RuNi8 (I4/mmm) was studied in MACE-MPA-0 (machine-learned potential), where its bulk modulus equals 215 GPa.

Within rVV10, trigonal PtNb₃S₈ (P3̄m1) is found to have a bulk modulus of 41 GPa.

TaIrCu2Ni2 (Imm2) was studied in HSE06 hybrid DFT, where its bulk modulus equals 242 GPa.

RhPd8 (I4/mmm) was studied in PET-OMat-S (machine-learned potential), where its bulk modulus equals 158 GPa.

Within SevenNet-0 (machine-learned potential), tetragonal ZrHfCSi (P4/mmm) is found to have a bulk modulus of 160 GPa.

Within DFT (PBEsol), hexagonal SnCoTi (P6₃/mmc) is found to have a bulk modulus of 159 GPa.

Ba2Fe3CuGa10 (Cm) was studied in PET-OMat-S (machine-learned potential), where its bulk modulus equals 52 GPa.

hexagonal GaCu₃Ca₂ (P6₃/mmc) was studied in DFT (PBEsol), where its bulk modulus equals 72 GPa.

Within DFT (PBEsol), CdGa2SiAs4 (I-42m) is found to have a bulk modulus of 68 GPa.

tetragonal BiAlPt₂ZrHf (I4̄) was studied in PET-MAD-S 1.6 (machine-learned potential), where its bulk modulus equals 129 GPa.

Within PET-OMat-S+D3(BJ) (machine-learned potential), orthorhombic GaInSe₃ (Cmc2₁) is found to have a bulk modulus of 34 GPa.

Within PET-MAD-S 1.6+D3(BJ) (machine-learned potential), Mg2SnSiN4 (P2221) is found to have a bulk modulus of 154 GPa.

Within MACE-MPA-0 (machine-learned potential), monoclinic InHg₂CuSe₄ (Cm) is found to have a bulk modulus of 40 GPa.

Within DFT (PBEsol), trigonal Cu₂Mg₂Sr₃As₄ (P3̄m1) is found to have a bulk modulus of 58 GPa.

Sr2Ag6Sn (P-3m1) was studied in PET-MAD-S 1.6 (machine-learned potential), where its bulk modulus equals 55 GPa.

trigonal MoCrCN (P3m1) was studied in PET-OMat-S (machine-learned potential), where its bulk modulus equals 302 GPa.

tetragonal GaZn₂PN₄ (I4̄) was studied in PET-MAD-S 1.6 (machine-learned potential), where its bulk modulus equals 189 GPa.

Within PET-MAD-S 1.6 (machine-learned potential), cubic PdFr₂H₆ (Fm3̄m) is found to have a bulk modulus of 9 GPa.

Pb3GeSe4 (Pm) was studied in r²SCAN+rVV10, where its bulk modulus equals 25 GPa.

Within DFT (PBEsol), monoclinic ordered Mg₀.₂₅Zn₀.₇₅S₀.₅Te₀.₂₅Se₀.₂₅ (Pm) is found to have a bulk modulus of 60 GPa.

Within MACE-MPA-0+D3(BJ) (machine-learned potential), triclinic ordered Mg₀.₃₇₅Zn₀.₅Cd₀.₁₂₅S₀.₂₅Se₀.₂₅Te₀.₅ (P1) is found to have a bulk modulus of 51 GPa.

Ta3Au2 (I4/mmm) was studied in EAM (force field) (remark: doubtful: it relaxed to a cell whose proportions differ from the given one's by over 8%), where its bulk modulus equals 159 GPa.

Within EAM (force field), rhombohedral Mo₂W₂Ta (R3̄m) is found to have a bulk modulus of 264 GPa.

hexagonal LuTeH (P6̄m2) was studied in DFT (PBEsol), where its bulk modulus equals 80 GPa.

Within PET-MAD-S 1.6 (machine-learned potential), rhombohedral ordered Ga₀.₅Al₀.₅As₀.₅Sb₀.₅ (R3m) is found to have a bulk modulus of 57 GPa.

Within PET-OMAD-S (machine-learned potential), tetragonal Zr₂MgAs₂ (P4/mbm) is found to have a bulk modulus of 104 GPa.

Within HSE06 hybrid DFT, rhombohedral NbHf₅N₆ (R32) is found to have a bulk modulus of 289 GPa.

Within MACE-MPA-0 (machine-learned potential), triclinic ordered Hf₁.₅Zr₁.₅O (P1) is found to have a bulk modulus of 154 GPa.

Within DFT (PBEsol), tetragonal NiRuLaAs₂ (P4/nmm) is found to have a bulk modulus of 145 GPa.

Within MACE-MPA-0 (machine-learned potential), monoclinic VAlGa₂Mg₂S₆Se₂ (Cm) is found to have a bulk modulus of 36 GPa.

Within PET-OMat-S (machine-learned potential), rhombohedral Sn₃Au₂ (R3̄c) is found to have a bulk modulus of 59 GPa.

Within rVV10, triclinic As₂SO (P1̄) is found to have a bulk modulus of 23 GPa.